We ran HSE on Cd2 Te3 Zn1 (I$\bar{4}$m2) and found that its theoretical band gap is 1.7 eV.
We ran PBEsol+D3(BJ) on a sheet of InGaSe2 (P-3m1) (4 layers) and found that its theoretical band gap is 0.7 eV.